DFT results

r2SCAN shifted to the HSE06 gap predicts that tetragonal Cs<sub>2</sub>F<sub>5</sub>OTc in I4mm has a refractive index in the long-wavelength limit of 1.59, an ion-clamped dielectric constant of 2.53, a n(589 nm) of 1.65, a birefringence Δn at long wavelengths of 0.135, a birefringence at a wavelength of 589 nm of 0.077 and an E<sub>onset</sub> (direct absorption, α = 1/μm) of 2.17 eV.